DFT results

With PBEsol + defect scattering theory, we obtain for In on Cu's site in CuAl2 (I4/mcm) (remark: not checked against measurements) a direction-averaged residual resistivity per atomic percent in the dilute limit of 1.12 μΩ cm per at.%. With LDA, we obtain for m-ZrO₂ (space group P21/c) with substitutional Al at 3.12% and Gd at 3.12% of cation sites plus charge-compensating vacancies at 1.56% of O sites (unstressed, disorder represented by a single Zr₃₀AlGdO₆₃ quasirandom cell) (remark: not checked against measurements) an energy relative to the polar orthorhombic Pca2_1 phase of -38.1 meV per formula unit. With HSE06, we obtain for a vacancy of Mo beside an adatom of H in free-standing monolayer 2H-MoS2 (remark: not checked against measurements) a formation energy when neutral (from H2 gas and bcc Mo) of 7.31 eV. Calculations on the splitting of a free SiHFI molecule into neutral SiHI and F fragments with ωB97M-V//ωB97X-D3(BJ) (remark: not checked against measurements) yield a dissociation energy at 0 K of 4.93 eV. Calculations on the aqueous cleavage of the Al-O bond of AlF2(H2O)-OAl(OH)2(H2O) (a cluster model of Al2O3) by acid hydrolysis with H3O⁺ (3 further explicit waters, etchant at 1 mol/L, hydrolysis) with PBE0-D3(BJ)/SMD//B3LYP-D4 (remark: this method missed its lab check; includes the metal's uptake of water; the metal may hold too few waters; forms with a further bridge, which can be much lower, were left out) yield a reactant-complex free energy at 25 °C, referenced to the free reactants of -31.6 kJ mol⁻¹, a Gibbs free energy of activation for Al–O bond cleavage at 25 °C relative to the separated reactants of 18.3 kJ mol⁻¹ and a G(product complex) − G(separated reactants) at 25 °C of -14.0 kJ mol⁻¹. With PBEsol ΔSCF on r2SCAN+rVV10 geometries, we obtain for a C atom (bonded to 3 H and Si; one of 2 alike) of intact adsorbed SiMe2(NMe2)2 on a-HfO₂ with OH coverage of 6.7 nm⁻² (surface concentration Γ = 0.84 nm⁻²) (remark: its lab check passed, but had no case like this; one small patch, and a learned potential made the glass) a C 1s binding energy (referenced to the vacuum level of the adsorbate-free surface, calibrated to one measured line) of 288.64 eV. With HSE06 on r2SCAN+rVV10 geometries, we obtain for sphalerite-structure GaN:Sc (33.3 at.% of cations) (unstressed, disorder represented by a single Ga₃₂Sc₁₆N₄₈ quasirandom cell) (remark: not checked against measurements) a highest occupied level relative to that of the wurtzite phase, aligned at the anions of -0.18 eV and a ΔEc relative to wurtzite (anion-aligned) of -0.12 eV. With r2SCAN-D4/SMD//B3LYP-D4, we obtain for the Si–Si bond-breaking reaction of SiH(SiH₃)₂-SiH₃, a cluster model for silicon, with HF plus HCl in water (1 M pre-complexed etchant, +3 explicit H2O, direct reaction, no adduct formed) (remark: this method missed its lab check) a reactant-complex free energy at 25 °C, referenced to the free reactants of 28.6 kJ mol⁻¹, a G(TS) − G(separated reactants) at 25 °C for forming Si-F, breaking Si-Si and transferring 2 H of 131.5 kJ mol⁻¹ and a G(product complex) − G(separated reactants) at 25 °C of -31.9 kJ mol⁻¹. Calculations on single Sb atom on Se-deficient freestanding monolayer 1H-WSe₂, two neighbouring Se atoms removed from the top surface with r2SCAN+rVV10 (remark: this method missed its lab check) yield an Eb at the lowest-energy site, relative to the free atom (positive = bound) of 3.39 eV, a transition-state energy relative to the isolated atom, for passage through the sheet of 2.24 eV, a relative energy of the deepest site (zero: Sb atom in its bulk) of -0.60 eV, a transition-state energy for passing through the sheet, relative to bulk Sb of 5.03 eV, an energy change from an adatom on the pristine sheet to the most stable site of -3.14 eV and a transition-state energy of through-layer migration, adatom on the pristine layer as reference of 2.49 eV. With RPBE//rev-vdW-DF2, we obtain for CH₃ on Al-terminated Al₃Ti(110) (remark: the same calculation in rev-vdW-DF2 missed its lab check on binding energies) a free energy of adsorption with harmonic vibrational contributions at 200 °C and 10 Pa of -0.48 eV, a free energy of adsorption with harmonic vibrational contributions at 300 °C and 10 Pa of -0.26 eV and a free energy of adsorption with harmonic vibrational contributions at 400 °C and 10 Pa of -0.05 eV. Calculations on a-SiOₓ with x = 1.5 and one extra Ca atom (charge +1, Fermi level at the gap centre, ⟨lowest-energy site⟩ averaged over the simulation cells) with DD-PBE0 on r2SCAN geometries (remark: not checked against measurements; the glass is a bond-switching model; the glass settled further in some cells) yield a solution energy relative to a free Ca atom of -1.98 eV. Calculations on GaAs (F-43m) at 6.25% Se occupancy of the As site (1.4×10²¹ Se atoms per cm³) (neutral dopants in a periodic supercell, undoped r2SCAN lattice parameters, without SOC) with TASK on r2SCAN geometries (remark: the same calculation in HSE06 missed its lab check; the sampled k-points may miss some valleys) yield an optical m* for n-type carriers of 0.245 m_e and a bare free-carrier plasmon energy of 2.78 eV.